Compound  Symmetry  Case  Method  Remark  Result
LiPdGa2  #225  -  DFT-PBEsol  -  min. optical phonon freq. at Γ (imag. as negative) 132.4 1/cm
SrCoCO2  P4/mmm  -  CHGNet 0.3.0 (machine-learned potential)  -  min. optical phonon freq. at Γ (imag. as negative) -405.2 1/cm
SrSnTi2O6  Fm-3m  -  SevenNet-0 (machine-learned potential)  -  min. optical phonon freq. at Γ (imag. as negative) -191.8 1/cm
Mo2SSe3  -  freestanding sheet, +4% uniaxial strain along a shortest lattice vector, other dimensions held  DFT-PBE  -  min. optical phonon freq. at Γ (imag. as negative) 110.5 1/cm
Mg5ZnO6  #10  -3.6% uniaxial strain along [001]  DFT-PBE  -  min. optical phonon freq. at Γ (imag. as negative) 149.2 1/cm; average high-frequency dielectric constant 3.426; isotropically averaged refractive index n(λ → ∞) 1.851
tetragonal NaNbO3  #127  -  DFT-PBEsol  doubtful  min. optical phonon freq. at Γ (imag. as negative) -155.9 1/cm
GaAl2AsSb2  Imm2  at 3 GPa  PET-OMat-S (machine-learned potential)  -  min. optical phonon freq. at Γ (imag. as negative) 58.23 1/cm
AgSbS2  #160  -  DFT-PBE  -  min. optical phonon freq. at Γ (imag. as negative) 26.08 1/cm
zinc-blende CdTe  F-43m  +3.6% uniaxial strain along [001]  PET-OMat-S+D3(BJ) (machine-learned potential)  -  min. optical phonon freq. at Γ (imag. as negative) 137.9 1/cm
TaP  #109  -  DFT-PBE  -  min. optical phonon freq. at Γ (imag. as negative) 140.0 1/cm
In2WO6  #136  +2% biaxial strain in the (001) plane  PET-MAD-S 1.6 (machine-learned potential)  -  min. optical phonon freq. at Γ (imag. as negative) 64.12 1/cm
PdAs2O6  #162  -  PET-OMat-S (machine-learned potential)  -  min. optical phonon freq. at Γ (imag. as negative) 143.2 1/cm
rutile SnO2  -  -0.8% biaxial strain in the (001) plane  MACE-MPA-0 (machine-learned potential)  -  min. optical phonon freq. at Γ (imag. as negative) 104.6 1/cm
half-Heusler TiPtGe  -  -1% biaxial strain in the (111) plane  PET-MAD-S 1.6 (machine-learned potential)  -  min. optical phonon freq. at Γ (imag. as negative) 207.4 1/cm
LuCoMnO4  R3m  -  PET-OMat-S (machine-learned potential)  -  min. optical phonon freq. at Γ (imag. as negative) 89.64 1/cm
HfSSe  -  sheet, +0.75% biaxial strain in its plane  PET-MAD-S 1.6 (machine-learned potential)  -  min. optical phonon freq. at Γ (imag. as negative) 115.4 1/cm
SnGeSi14  P-4m2  -  GFN1-xTB (tight binding)  -  min. optical phonon freq. at Γ (imag. as negative) 70.21 1/cm
InGaN2  #115  -  DFT (LDA)  -  min. optical phonon freq. at Γ (imag. as negative) 146.4 1/cm
NiFe2  #225  -  PET-OMat-S (machine-learned potential)  -  min. optical phonon freq. at Γ (imag. as negative) 194.4 1/cm
In3PSb2  P3m1  -  DFT-PBE  -  min. optical phonon freq. at Γ (imag. as negative) 31.43 1/cm
GaAlN2  R-3m  -  DFT-PBEsol  -  min. optical phonon freq. at Γ (imag. as negative) 135.2 1/cm
CdZnSSe  #156  -  DFT-PBEsol  -  min. optical phonon freq. at Γ (imag. as negative) 27.05 1/cm
MgSiO3  #12  +2.25% uniaxial strain along [010]  rigid-ion Morse (force field)  -  min. optical phonon freq. at Γ (imag. as negative) 157.1 1/cm
Al4PSb3  #25  +1% biaxial strain in the (001) plane  DFT-PBEsol  -  min. optical phonon freq. at Γ (imag. as negative) 58.33 1/cm
hexagonal Ag2O  -  +4.5% biaxial strain in the (0001) plane, other dimensions held  PET-MAD-S 1.6 (machine-learned potential)  -  min. optical phonon freq. at Γ (imag. as negative) 99.52 1/cm
LaAlS3  #119  -  PBE+D3(BJ)  -  min. optical phonon freq. at Γ (imag. as negative) 15.64 1/cm
Al4HfZrC5  R3m  -  SevenNet-l3i5 (machine-learned potential)  -  min. optical phonon freq. at Γ (imag. as negative) 94.09 1/cm
TiSiN2O  Cc  -  MACE-MPA-0+D3(BJ) (machine-learned potential)  doubtful: it relaxed to a cell whose proportions differ from the given one's by over 8%  min. optical phonon freq. at Γ (imag. as negative) 115.4 1/cm
2H-CuScO2  -  -  DFT-PBEsol  -  min. optical phonon freq. at Γ (imag. as negative) 51.95 1/cm; average high-frequency dielectric constant 6.048; isotropically averaged refractive index n(λ → ∞) 2.459; linear birefringence (e-ray index minus o-ray index) -0.163
CdMnS2  #156  on the lattice of CdMnSe2  SevenNet-0 (machine-learned potential)  -  min. optical phonon freq. at Γ (imag. as negative) 67.06 1/cm
AlBNSb  #156  -  DFT (LDA)  -  min. optical phonon freq. at Γ (imag. as negative) -55.16 1/cm
AlN  #187  -  optB88-vdW  -  min. optical phonon freq. at Γ (imag. as negative) -209.6 1/cm